Calculated properties

The reaction Si-H + HF → Si-F + H2 of one molecule with one Si-H bond in hydrogenated amorphous silicon carbonitride (a-SiCN:H, 39 at.% H, Si$_{36}$N$_{22}$C$_{28}$H$_{54}$ cell) (at one 1.5 Å bond picked as typical, with the attacked Si bonded to 1 H, 1 N and 2 C, and the leaving H to 1 Si, before the molecule comes) was studied in r2SCAN+rVV10 (remark: the glass is a bond-switching model), where its q$_{Bader}$(attacked Si) equals 2.82 e and its Bader charge on the leaving H atom equals -0.69 e.